strontium peroxide (C2/c), (010) surface plane, film thickness 7.6 Å
functional: HSE06 hybrid DFT
electron affinity: 1.09 eV

CsI2Br (Pnma), (001) surface, 14.5 Å film
functional: TASK
electron affinity: 3.78 eV